DFT results

derived from Berry phases for the Born charges (r2SCAN+rVV10) predicts that Tl2MnSnSe4 [I-42m] has a mean Born charge of Sn of 2.99 e.